Calculated properties

According to r2SCAN, NaCaTlPb [F-43m] has a colour parameter L* of 94, a CIELAB a* of -2, a b* (CIELAB color) of 9 and a colour coordinate C* (CIELAB) of 9. At the r2SCAN level, Sr2PdPt4Ge3 [P-4m2] shows a colour parameter L* of 78, a CIELAB a* of -2, a b* (CIELAB color) of 9 and a colour coordinate C* (CIELAB) of 10. At the r2SCAN level, Fe6RhPt [P4/mmm] shows a colour parameter L* of 80, a CIELAB a* of 0.00, a b* (CIELAB color) of 4 and a colour coordinate C* (CIELAB) of 4. At the r2SCAN level, Hf6TiSb2 [P-62m] shows a colour parameter L* of 79, a CIELAB a* of -1, a b* (CIELAB color) of 7 and a colour coordinate C* (CIELAB) of 7. According to r2SCAN, Ba3Pd9Sn2 [Immm] has a colour parameter L* of 76, a CIELAB a* of 1, a b* (CIELAB color) of 2 and a colour coordinate C* (CIELAB) of 3. According to r2SCAN, Ba2Au3GaGe4 [P-4m2] has a colour parameter L* of 77, a CIELAB a* of -1, a b* (CIELAB color) of 3 and a colour coordinate C* (CIELAB) of 3. At the r2SCAN level, Ba4RhGa3 [Pmm2] shows a colour parameter L* of 76, a CIELAB a* of 1, a b* (CIELAB color) of 2 and a colour coordinate C* (CIELAB) of 2. At the r2SCAN level, YZr2Rh [Immm] shows a colour parameter L* of 80, a CIELAB a* of 1, a b* (CIELAB color) of 4 and a colour coordinate C* (CIELAB) of 4. According to r2SCAN, SnTaS2 [P-6m2] has a colour parameter L* of 70, a CIELAB a* of 7, a b* (CIELAB color) of 5 and a colour coordinate C* (CIELAB) of 9. At the r2SCAN level, FeCu3 [R-3m] shows a colour parameter L* of 81, a CIELAB a* of 2, a b* (CIELAB color) of 3 and a colour coordinate C* (CIELAB) of 4. According to r2SCAN, YbMo6S8 [R-3] has a colour parameter L* of 73, a CIELAB a* of -3, a b* (CIELAB color) of 7 and a colour coordinate C* (CIELAB) of 7. At the r2SCAN level, Ti6Nb2Al [C2/m] shows a colour parameter L* of 79, a CIELAB a* of 3, a b* (CIELAB color) of 2 and a colour coordinate C* (CIELAB) of 3.